First-principles data

When YCo2In (No. 51) is calculated with Meep, on r2SCAN, the dense-line contrast of the mask is 93.8 % and the two-pitch best-focus delta of the mask is 10.7 nm.
We ran Meep, on r2SCAN on La3ScIn4 (No. 123) and found that its dense-line contrast of the mask is 92.2 % and its two-pitch best-focus delta of the mask is 14.8 nm.